Simulation summary

With HSE06 with spin–orbit coupling, we obtain for hole-type charge carriers in magnesium dititanate (C2/c, no. 15) a maximum PF/τ at 300 K of 16 ×10¹⁰ W/(m K² s), a maximum PF/τ at 600 K of 30 ×10¹⁰ W/(m K² s) and a maximum PF/τ at 900 K of 31 ×10¹⁰ W/(m K² s).